Compound & Space group & Method & Δn (in-plane) \\
\hline
Hg$_{4}$MoO$_{5}$ & P2/c & derived from perturbation theory for the dielectric response (r2SCAN) & 0.808 \\
Hg$_{8}$Mo$_{3}$O$_{13}$ & P2/c & derived from perturbation theory for the dielectric response (r2SCAN) & 0.688 \\